PET-OMat-S+D3(BJ) (machine-learned potential) predicts that chalcopyrite CuGaSe2 (I-42d) (+2.25% biaxial strain in the (110) plane) has a lowest optical-branch frequency at the BZ center (negative for an imaginary mode) of 55.74 cm⁻¹.